indium nitride (InN) (F-43m), Pb atom occupying an In lattice site, 1 out of 16
functional: PBEsol+D3(BJ)
theoretical maximum gap around the Fermi energy: 0.278 eV
theoretical electronic gap between occupied and empty levels: 0.000 eV
expt.: undoped InN (zincblende, F-43m): band gap 0.61 eV (direct)

GeSi<sub>5</sub>(11-20) surface (P3m1), d<sub>slab</sub> = 5.9 Å, hydrogen termination
functional: GGA-PBE
z<sub>max</sub> − z<sub>min</sub> of the non-H nuclei in the slab: 3.934 Å
minimum interatomic distance excluding H atoms: 2.354 Å

PbSiC<sub>2</sub> (P3m1), neutral vacant Pb site (site 2 of 3), 36-atom supercell, elemental reference states
functional: SevenNet-l3i5 (machine-learned potential)
energy of formation: 2.90 eV

zirconium nitride (ZrN) (P6<sub>3</sub>/mmc), neutral vacant Zr site, 36-site supercell
functional: GGA-PBEsol
mean outward relaxation of the nearest neighbours around the defect: 0.104 Å
maximum host-atom displacement Δr<sub>max</sub>: 0.106 Å

ordered GaAs<sub>0.6</sub>Sb<sub>0.4</sub>(010) surface (Cm), 8.4 Å slab
functional: GGA-PBE
electron affinity (EA): 3.91 eV

ordered Ga<sub>0.5</sub>Al<sub>0.5</sub>N(100) surface (Pmn2<sub>1</sub>), 9.5 Å slab
functional: LDA
theoretical VBM–CBM gap: 2.30 eV

Mn-Fe compound MnFe<sub>3</sub> (Cmmm), Co atom occupying a Mn lattice site, Co doping level: 25%
functional: GGA-PBEsol
remark: doubtful
near-Fermi-level density of states (DOS, window half-width ≈ 0.4 eV): 1.033 states/eV per atom
spin polarization near the Fermi level: 22.66 %
net μ<sub>spin</sub> per cell: 31.35 Bohr magnetons
highest spin moment of any atom: 2.321 Bohr magnetons

β′-AuZn, neutral Zn-on-Au antisite defect, 32-site supercell
functional: GGA-PBEsol
near-Fermi-level density of states (DOS, window half-width ≈ 0.4 eV): 0.231 states/eV per atom